We ran DFT (PBEsol) on orthorhombic Au2GaAlO4 (Pnnm) and found that its electron effective mass is 0.46 electron masses.
When NaAlSnTeSe3 (P1) is calculated with DFT (r2SCAN), the electron effective mass is 0.75 electron masses.
When BaSr2Pb3Se4S2 (C2) is calculated with DFT (PBEsol), the electron effective mass is 0.23 electron masses.
When rhombohedral In2Al5As5Sb2 (R3m) is calculated with DFT (r2SCAN), the electron effective mass is 0.09 electron masses.